InAl2P3 (Imm2, orthorhombic), neutral P-site vacancy (next to 2 Al and 2 In), 30-atom cell | PBEsol | average nearest-neighbor outward relaxation at the defect site -0.213 Å | displacement d_max of the most displaced host atom 0.482 Å
Mg2TiGeO6 (R3, rhombohedral), neutral Ti-site vacancy, 40-atom cell | PBEsol | average nearest-neighbor outward relaxation at the defect site 0.215 Å | displacement d_max of the most displaced host atom 0.304 Å